Within transition-state theory on ωB97M-V//r2SCAN+rVV10, (ethylcyclopentadienyl)(pyrrolyl)ruthenium adsorbed on a full inhibitor layer of (dimethylamino)trimethylsilane (bound by SiMe3(NMe2) + H* → SiC3H9* + C2H7N; 2.8 per nm²), less one molecule per cell, on amorphous SiO$_2$ with 4.1 OH/nm² (1.45 nm² supercell, gas pressure 10 Pa) (remark: not checked against measurements; one patch of a glass that a learned potential made; the slab has a lower form; with estimated vibrations) is found to have a log10 of the equilibrium fractional coverage by the intact molecule, ignoring reactions (250 °C) of -6.8.
SiH3(NSi2H6) adsorbed on a full inhibitor layer of aniline (bound by aniline → C6H6N* + ½ H2; 4.5 per nm²) on bare TiN(100) surface (1.78 nm² supercell, gas pressure 10 Pa) was studied in transition-state theory on r2SCAN+rVV10 (remark: not checked against measurements; its electronic state is in doubt; with estimated vibrations), where its log10 of the equilibrium fractional coverage by the intact molecule, ignoring reactions (250 °C) equals -9.6.
Tetrakis(dimethylamido)hafnium adsorbed on a full inhibitor layer of dichlorodimethylsilane (bound by SiMe2Cl2 + H* → SiC2H6Cl* + HCl; 3.3 per nm²), less one molecule per cell, on amorphous HfO2 with 6.7 OH per nm² (1.19 nm² cell, gas at 10 Pa) was studied in transition-state theory on r2SCAN+rVV10 (remark: not checked against measurements; one patch of a glass that a learned potential made; with estimated vibrations), where its log10 of the equilibrium fractional coverage by the intact molecule, ignoring reactions (250 °C) equals -8.8.
Within transition-state theory on r2SCAN+rVV10, bis(cyclopentadienyl)ruthenium adsorbed on H/Ru(0001) (θ = 1 ML, fcc hollows) (1.01 nm² supercell, gas pressure 10 Pa) (remark: not checked against measurements; another reaction may be faster) is found to have a log10 of the equilibrium fractional coverage by the intact molecule, ignoring reactions (250 °C) of -6.7.
Within transition-state theory on r2SCAN+rVV10, triisobutylaluminium adsorbed on a full inhibitor layer of aniline (bound by aniline → C6H6N* + ½ H2; 2.7 per nm²) on bare W(110) (1.48 nm² cell, gas at 10 Pa) (remark: not checked against measurements; with estimated vibrations) is found to have a log10 of the equilibrium fractional coverage by the intact molecule, ignoring reactions (250 °C) of -1.6.